Computed values

In4P3As in R3m, (11-20) surface, 6.3 Å film by HSE12 -> calculated VBM–CBM gap 1.39 eV
orthorhombic ZnSr2O3 in Immm, neutral Zn vacancy, 30-atom host supercell, chemical potentials taken from the elemental phases by N12 (remark: doubtful: it includes the strain energy of another functional's geometry) -> energy of formation 3.50 eV
SrCaCr2O8 in I-4m2, neutral O vacancy (site 2 of 2), 36-atom cell by DD-RSH-CAM -> calculated widest band gap in the vicinity of the Fermi level 4.769 eV, calculated ε(lowest unoccupied) − ε(highest occupied) 4.769 eV, net spin magnetisation per cell 2 Bohr magnetons, largest local magnetic moment (spin contribution) 1.650 Bohr magnetons
rhombohedral HgSnSe2 in R3m by DFT (LDA) -> B_0 28 GPa